DFT results

* Cu (copper) (Fm-3m, cubic), atomic bromine adsorbed on the (100) surface, unreconstructed, with the step along [011], on the vicinal (9 -1 1) surface with terraces 11.4 Å wide, one Br per 7.6 Å of step, with Br at the step, bonded to 2 Cu of the step's edge: PBEsol (remark: not checked against measurements) ΔE vs. lowest-energy terrace site -0.01 eV